Simulation summary

We ran DFT (PBEsol) on the (001) surface of BiS2 [C2/m] (22.0 Å film) and found that its ionization energy is 5.0 eV.
When hexagonal AgCl (10-10) [P6_3mc, No. 186] (film thickness 10.9 Å) is calculated with HSE06@PBE, the ionization energy is 7.5 eV. Experimentally, AgCl (Fm-3m) has an ionisation energy of 7.55 eV (UPS).